Calculated properties

Compound; System; Method; Remark; Isotropic hyperfine parameter a(⁶⁹Ga) [MHz]; b(⁶⁹Ga) (axial hf term, A∥ = a + 2b) [MHz]
hexagonal gallium mononitride; P–vacancy defect pair (PN–VN), charge 0, spin 1/2, about Cs symmetry, nucleus: Ga with 4 N at 1.94 to 1.95 Å, 3.2 Å from the atom with the most spin, mean of 2 alike; PBEsol on HSE06 geometries; the isotropic part lacks core polarization; 55.3; 2.17